When a Ga atom (bonded to 4 O; 3.10 Å from the defect) at an O vacancy holding one H (charge -1; as H on metal; the missing O was bonded to 3 Ga; nearest metals Ga at 1.8 Å, Ga at 1.8 Å, Ga at 1.9 Å, Zn at 3.6 Å and Ga at 3.6 Å) in amorphous Ga-Zn oxide (Ga:Zn = 5:1) is calculated with LAK on r2SCAN geometries (remark: such values missed their lab check; a learned potential made the glass; metals trap two of the electrons), the nuclear quadrupole coupling constant C_Q of ⁷¹Ga is -10.4 MHz. We ran HSE06 on r2SCAN geometries on a Ga atom (bonded to 4 O; 3.20 Å from the defect) at an O vacancy with one H 2.9 Å away (charge -1; as H on metal; the missing O was bonded to 2 In, 1 Ga and 1 Zn; the metals nearest to the vacant site are Ga at 1.4 Å, In at 2.0 Å, In at 2.2 Å, Zn at 2.4 Å and Ga at 3.2 Å) in In-Ga-Zn oxide (amorphous, 3:1:1 metal atomic ratio) (remark: such values missed their lab check; a learned potential made the glass; the structure isn't a minimum in HSE06; it may ionize in a larger cell; metals trap two of the electrons, and in HSE06 such forms are almost never as stable as charge +1) and found that its nuclear quadrupole coupling constant C_Q of ⁷¹Ga is -13.8 MHz. When a Ga atom (bonded to 5 O; 2.74 Å from the defect) at interstitial H (charge +1; as a hydroxyl; nearest metals In at 2.5 Å, In at 2.7 Å, Ga at 2.7 Å, In at 2.7 Å and In at 2.9 Å) in amorphous indium-gallium oxide (2:1 In:Ga) is calculated with HSE06 on r2SCAN geometries (remark: such values missed their lab check; a learned potential made the glass), the nuclear quadrupole coupling constant C_Q of ⁷¹Ga is -11.9 MHz. When a Ga atom (bonded to 4 O at 1.84 to 1.90 Å) in In-Ga-Zn oxide (amorphous, 2:3:1 metal atomic ratio) (quenched structure 7, no defects) is calculated with r2SCAN with semicore states (remark: such values missed their lab check; a learned potential made the glass), the nuclear quadrupole coupling constant C_Q of ⁷¹Ga is -17.9 MHz. When a Ga atom (bonded to 4 O; 3.76 Å from the defect) at an O vacancy holding two H (charge 0; as two H on metals; the missing O was bonded to 3 In and 1 Zn; nearest metals In at 2.2 Å, Zn at 2.2 Å, In at 2.3 Å, In at 2.5 Å and Ga at 3.2 Å) in In-Ga-Zn oxide (amorphous, 4:1:1 metal atomic ratio) is calculated with r²SCAN (remark: such values missed their lab check; a learned potential made the glass), the nuclear quadrupole coupling constant C_Q of ⁷¹Ga is 21.5 MHz and the asymmetry parameter η of the electric field gradient tensor is 0.53. We ran r2SCAN with semicore states on a Ga atom (bonded to 4 O at 1.83 to 1.90 Å) in In-Ga-Zn oxide (amorphous, 1:2:1 metal atomic ratio) (quenched structure 8, no defects) (remark: such values missed their lab check; a learned potential made the glass; the sign means little, as η is near 1) and found that its nuclear quadrupole coupling constant C_Q of ⁷¹Ga is -20.6 MHz. We ran LAK on r2SCAN geometries on a Ga atom (bonded to 4 O at 1.80 to 1.93 Å) in amorphous indium-gallium oxide (3:1 In:Ga) (quenched structure 5, no defects) (remark: such values missed their lab check; a learned potential made the glass) and found that its nuclear quadrupole coupling constant C_Q of ⁷¹Ga is 24.2 MHz. When a Ga atom (neighbours O at 1.85, 1.94, 2.05 and 2.05 Å; H at 1.72 Å; nearest metal Ga at 2.96 Å; 1.72 Å from the defect) at an O vacancy holding one H (charge +1; as H on metal; the missing O was bonded to 1 In and 2 Ga; nearest metals Ga at 1.9 Å, In at 2.3 Å, Ga at 2.5 Å, Ga at 2.8 Å and Ga at 3.5 Å) in amorphous indium-gallium oxide (1:2 In:Ga) is calculated with HSE06 on r2SCAN geometries (remark: such values missed their lab check; a learned potential made the glass), the nuclear quadrupole coupling constant C_Q of ⁷¹Ga is 22.3 MHz and the asymmetry parameter η of the electric field gradient tensor is 0.64. We ran HSE06 on r2SCAN geometries on a Ga atom (with a share of the trapped electrons; neighbours O at 1.93, 1.94 and 1.96 Å; nearest metal Ga at 2.58 Å; 3.93 Å from the defect) at interstitial H (charge -1; as a hydroxyl; nearest metals Ga at 2.5 Å, Zn at 2.5 Å, Zn at 2.5 Å, Ga at 3.0 Å and Ga at 3.0 Å) in amorphous Ga-Zn oxide (Ga:Zn = 2:1) (remark: such values missed their lab check; a learned potential made the glass; metals trap two of the electrons; includes a lasting rearrangement of the glass) and found that its nuclear quadrupole coupling constant C_Q of ⁷¹Ga is -28.6 MHz and its asymmetry parameter η of the electric field gradient tensor is 0.30. We ran r²SCAN on a Ga atom (bonded to 6 O; 3.63 Å from the defect) at interstitial H (charge +1; as a hydroxyl; nearest metals Ga at 2.3 Å, Zn at 2.4 Å, Zn at 2.4 Å, Ga at 2.7 Å and Ga at 3.0 Å) in amorphous In-Ga-Zn oxide (In:Ga:Zn = 1:4:1) (remark: such values missed their lab check; a learned potential made the glass) and found that its nuclear quadrupole coupling constant C_Q of ⁷¹Ga is 8.2 MHz and its asymmetry parameter η of the electric field gradient tensor is 0.83. We ran r²SCAN on a Ga atom (neighbours O at 1.83, 1.84 and 1.87 Å; H at 1.62 Å; nearest metal Ga at 3.08 Å; 1.62 Å from the defect) at interstitial H (charge -1; as H on metal; nearest metals Ga at 1.6 Å, In at 2.0 Å, In at 3.3 Å, Ga at 3.4 Å and Ga at 3.5 Å) in amorphous In-Ga oxide (In:Ga = 1:5) (remark: such values missed their lab check; a learned potential made the glass; usually not the lowest form at this charge; the sign means little, as η is near 1) and found that its nuclear quadrupole coupling constant C_Q of ⁷¹Ga is 8.8 MHz and its asymmetry parameter η of the electric field gradient tensor is 0.94. We ran LAK on r2SCAN geometries on a Ga atom (neighbours O at 1.80, 1.82, 1.86 and 1.89 Å; nearest metal Zn at 2.90 Å; 3.65 Å from the defect) at interstitial H (charge +1; as a hydroxyl; nearest metals Ga at 2.6 Å, In at 2.7 Å, In at 2.7 Å, Ga at 3.0 Å and Zn at 3.4 Å) in amorphous form of InGaZnO4 (remark: such values missed their lab check; a learned potential made the glass; includes a lasting rearrangement of the glass) and found that its nuclear quadrupole coupling constant C_Q of ⁷¹Ga is 13.6 MHz and its asymmetry parameter η of the electric field gradient tensor is 0.85. We ran r²SCAN on a Ga atom (bonded to 4 O; 3.30 Å from the defect) at an O vacancy holding one H (charge -1; as H on metal; the missing O was bonded to 2 Ga and 1 Zn; nearest metals Ga at 1.7 Å, Zn at 1.9 Å, Ga at 2.5 Å, Zn at 3.2 Å and Ga at 3.3 Å) in In-Ga-Zn oxide (amorphous, 1:3:6 metal atomic ratio) (remark: such values missed their lab check; a learned potential made the glass; it may ionize in a larger cell; metals trap two of the electrons, and in HSE06 such forms are almost never as stable as charge +1) and found that its nuclear quadrupole coupling constant C_Q of ⁷¹Ga is 10.2 MHz and its asymmetry parameter η of the electric field gradient tensor is 0.87. When a Ga atom (bonded to 5 O and 1 H; to 5 O without the defect; 2.02 Å from the defect) at interstitial H (charge -1; as H on metal; nearest metals Ga at 1.6 Å, Ga at 2.0 Å, Ga at 2.7 Å, Ga at 2.9 Å and Ga at 2.9 Å) in amorphous form of Ga2O3 is calculated with LAK on r2SCAN geometries (remark: such values missed their lab check; a learned potential made the glass; usually not the lowest form at this charge), the nuclear quadrupole coupling constant C_Q of ⁷¹Ga is 15.9 MHz. When a Ga atom (bonded to 4 O at 1.81 to 1.99 Å) in In-Ga-Zn oxide (amorphous, 3:2:1 metal atomic ratio) (quenched structure 3, no defects) is calculated with LAK on r2SCAN geometries (remark: such values missed their lab check; a learned potential made the glass), the nuclear quadrupole coupling constant C_Q of ⁷¹Ga is -28.9 MHz. When a Ga atom (bonded to 4 O at 1.81 to 1.92 Å) in In-Ga-Zn oxide (amorphous, 1:3:2 metal atomic ratio) (quenched structure 8, no defects) is calculated with r2SCAN with semicore states (remark: such values missed their lab check; a learned potential made the glass), the nuclear quadrupole coupling constant C_Q of ⁷¹Ga is 14.6 MHz. When a Ga atom (bonded to 4 O; 3.43 Å from the defect) at an O vacancy (charge 0; the missing O was bonded to 3 In and 1 Ga; nearest metals In at 1.7 Å, In at 2.0 Å, In at 2.4 Å, Ga at 2.4 Å and Ga at 3.4 Å) in amorphous indium-gallium oxide (1:1 In:Ga) is calculated with r²SCAN (remark: such values missed their lab check; a learned potential made the glass), the nuclear quadrupole coupling constant C_Q of ⁷¹Ga is 17.3 MHz and the asymmetry parameter η of the electric field gradient tensor is 0.26.